Computed values

Compound; Symmetry; Method; Volume per atom [Å^3/atom]
ZrNbC2; R-3m; DFT (PBE); 12.2
Al2C3Zr5; #166; SCAN; 16.5